Compound  Space group  Case  Theory  Volume [Å³ per atom]
Pb4SSe2Te  C2/m, #12  uniaxially strained by +1% along [010]  PET-MAD-S 1.6 (machine-learned potential)  30.2
WTaSb2  P-6m2  -  rSCAN  20.3